Simulation summary

| Formula | Space group | Case | Theory | Remark | Result |
|---|---|---|---|---|---|
| ZrS₂Br₂ | - | chlorine at the bromine position in a sheet, with 3.57% chlorine | HISS | doubtful: the result may have an error that comes from the set-up or the analysis | electron affinity 4.25 eV |
| Mn₂Co₂Ni₅ | C2/m, no. 12 | - | LDA | - | magnetic moment per atom 1.32 μ_B/atom |
| Ti3ZnN | Cmcm | - | r2SCAN+rVV10 | - | average DOS within approximately ±0.4 eV of the Fermi level 0.648 states/eV per atom |
| Ta₂V₂CN₃ | P3m1, no. 156 | - | HSE12 | - | average DOS within approximately ±0.2 eV of the Fermi level 0.347 states/eV per atom |